Calculated properties

Within GFN1-xTB (tight binding), In2Ga3N5 [Imm2] is found to have an elastic Debye temperature of 369.2 K. orthorhombic In2GaAsBi2 [No. 44] was studied in DFT-PBEsol, where its elastic Debye temperature equals 172.0 K. monoclinic Cs2TlInTe2 [No. 6] (1:1 superlattice) was studied in DFT-PBEsol, where its elastic Debye temperature equals 99.81 K. MgPd2Ga [P4/mmm] was studied in DFT-PBEsol, where its elastic Debye temperature equals 292.1 K. rhombohedral Pb3GeO6 [No. 148] was studied in DFT-PBEsol, where its elastic Debye temperature equals 318.8 K. Mg3NbN3 [Cmcm] was studied in PET-OMat-S (machine-learned potential), where its elastic Debye temperature equals 511.0 K. tetragonal TaPd2Al [No. 123] was studied in DFT-PBEsol, where its elastic Debye temperature equals 350.7 K. orthorhombic Rb5LiO6 [No. 44] was studied in MACE-MPA-0 (machine-learned potential), where its elastic Debye temperature equals 157.2 K.